Simulation summary

K2NaCdF6 (I4/m), (100) surface, 12.0 Å film by HSE06 -> vacuum work function 8.74 eV
MoTiC, (110)-oriented film, t ≈ 8 Å, outermost Ti atoms replaced with Hf by r²SCAN -> vacuum work function 3.22 eV
MoW2Ta3 (11-20) (P3m1), t_film = 9.1 Å by optPBE-vdW -> vacuum work function 4.85 eV
RuMgO4 (001) (P2/c), t_film = 10.1 Å by optB86b-vdW -> vacuum work function 5.88 eV
Ir4CuGa3 (I4/mmm), (100) surface, 10.6 Å film by r²SCAN -> vacuum work function 5.11 eV
Rh2LaSbAs (100) (P4/nmm), t_film = 8.8 Å by MS1 -> vacuum work function 3.93 eV
Ir2HfSc, (100)-oriented film, t_film ≈ 9 Å, surface ∥ parent {110}_cubic by LDA -> vacuum work function 4.46 eV
Cu2YCaGe2 (11-20) (P-3m1), t_film = 4.2 Å by r²SCAN -> vacuum work function 3.20 eV
Bi2InTe4 (R-3m), two-dimensional structure, thickness of 2 layers by HSE06+D3(BJ) -> vacuum work function 4.75 eV
Al3CuNi (11-20) (R3m), t_film = 4.2 Å by PBEsol -> vacuum work function 4.50 eV
AuSrAs (11-20) (P-6m2), t_film = 6.7 Å by optPBE-vdW -> vacuum work function 4.06 eV
WTaSi (010) (Ima2), t_film = 12.0 Å by r2SCAN+rVV10 -> vacuum work function 3.97 eV
Ga3AuRh (110) (C2/m), t_film = 8.7 Å by r²SCAN -> vacuum work function 4.61 eV
AgCu2Al4 (R-3m), (0001) surface, 15.3 Å film by HSE06 -> vacuum work function 4.00 eV
Ag2TcBr6, Zn substituting for Ag in a sheet, 1 in 8 by r2SCAN+D3(BJ) -> vacuum work function 5.91 eV
Hf2TiTe6, neutral Hf vacancy in a sheet, 27-atom cell by HSEsol -> vacuum work function 5.54 eV